NiTeO4 [P21/c] / r2SCAN+U+rVV10 / density 6.35 g/cm^3 / formation energy ΔEcp relative to the most competing phases -54 meV per atom
ZrCd7Sn8Sb8As8 [P1] / r2SCAN+rVV10 / cell volume per atom 31.3 Å3/atom
Y2Bi2O7 [P21] / r2SCAN / density 7.34 g/cm^3 / formation energy ΔEcp relative to the most competing phases 76 meV per atom / cohesive energy 5.29 eV atom⁻¹
Pr4BBr5 [C2/m] / r2SCAN+rVV10 / cell volume per atom 30.5 Å3/atom
GaZr6N4 [Cmcm] / r2SCAN / modulus of rigidity 106 GPa / Young's modulus of elasticity 269 GPa
Ag16Hg8CrSi7O32 [P1] / r2SCAN / bulk modulus B 63 GPa
BiSbTe3 [P2/m], Pd interstitial / the study of a defect (r2SCAN+rVV10, against HSE06's band edges) / defect formation energy E_f (EF at midgap, most favorable chemical potentials) 1.07 eV / energy to form the interstitial from its elemental reservoir at a mid-gap Fermi level 0.21 eV
W5Mo4 [I4/mmm], (631) facet / r2SCAN / workfunction 4.17 eV